Calculated properties

According to r2SCAN+rVV10, C26H18Mn4N20O10 (P-1) has a current spin polarisation P of 93 %.
According to r2SCAN+U+rVV10, KMn5Br12 (C2/m) has a current spin polarisation P of 100 %.
According to r2SCAN+U, RaGdMn2O5 (P4/mmm) has a current spin polarisation P of 0.0 %.
According to r2SCAN+U, K3BaCe2O6 (C2/m) has a current spin polarisation P of 100 %.